r2SCAN molecular dynamics gives the recoil ejection of GeF from the surface of surface formed when 6.3 F atoms per nm² are added to clean Ge(100) with p(2×2) dimer buckling (recoil: 6.209 eV to whole GeF, direction: outward normal, Ge-Ge bonds to surface: 3, depth of group's Ge below highest atom: 1.64 Å, cell: 1.28 nm², temperature: 0 K, one trajectory) a force pulling the GeF back (at 155.4 fs) of 0.51 eV/Å and a force pulling the GeF back (at 191.36 fs) of 0.23 eV/Å.